Simulation summary

zircon-type ZrSiO4, N_i center; HSE06 (remark: a lower state may be missing; this method missed its lab check on levels); zero-phonon transition energy for electron capture by the q = 0 defect 3.49 eV; reorganisation energy λ for electron capture by a centre of charge 0 1.68 eV; mean energy of the phonons coupled to electron capture by a center of charge 0 77 meV; lower limit on the Huang–Rhys factor for electron capture by a center of charge 0 21.7; classical nonradiative multiphonon (NMP) barrier for electron capture in charge state 0 0.49 eV; emission peak energy for radiative electron capture in charge state 0 1.81 eV
(V_O + 2H) defect near the interface of HfO2/SiO2 with Si0.75Ge0.25(001) strained to the Si lattice, 0.9 Å deep in amorphous SiO2, taking interface 1, its contact with the top (001) face of Si0.75Ge0.25, as the origin; HSE06 (remark: one site in one model; not checked against measurements); passivation energy ΔE_pass w.r.t. molecular H2 at EF − E_VBM = Eg/2 in Si0.75Ge0.25 (< 0 if exothermic) -1.29 eV